Mg2 Ni1 O3 [P-3m1]
functional: DFT-HSE06
net magnetic moment μ: 0.33 μ_B/atom